DFT results

NiBa in Cmcm by r²SCAN => resistivity × MFP, worst axis 60.5 ×10⁻¹⁶ Ω m²
Sn2YLa2 in P4/mbm by r²SCAN => resistivity × MFP, worst axis 66.6 ×10⁻¹⁶ Ω m², charge-current spin polarization Pj 31 %
Al3CuIr2Sc3 in P-62m by r²SCAN => resistivity × MFP, worst axis 20.2 ×10⁻¹⁶ Ω m²
Cs3Na2HgF9 in P-3m1 by r²SCAN => resistivity × MFP, worst axis 264 ×10⁻¹⁶ Ω m², charge-current spin polarization Pj -100 %